Computed values

As-doped Si3Ge (P-4m2, 1.5×10²¹ cm⁻³, 4.17% of Si sites substituted), ordered alloy, periodic array of neutral dopants, site beside 2 Si and 2 Ge, at the undoped r2SCAN lattice, site symmetry mm2, no spin-orbit coupling by r2SCAN (remark: not checked against measurements; another form is close in energy, and other methods may prefer it) → shift of the valence band maximum on doping, referenced to the host atomic cores -0.099 eV, Bloch spectral weight of the VB edge 98 %, percentage contribution of arsenic to the valence band maximum (VBM) 3.2 %, ΔE_C on doping (host-core aligned) -0.065 eV, spectral weight retained by the conduction band edge 98 %, arsenic character of the conduction band edge 2.8 %